Formula & Space group & System & measured & Method & Result \\
\hline
Ta$_{2}$O$_{5}$ & Cmmm & at 2.5 GPa & Ta2O5 (phase not stated) at ambient pressure: band gap 4.2 eV (300 K) & HSE06@PBE & calculated energy gap 3.99 eV \\
Mn$_{2}$PtNi$_{5}$ & P4/mmm & -3% uniaxial deformation along [100] & - & LDA & magnetic moment 1.04 μB per atom \\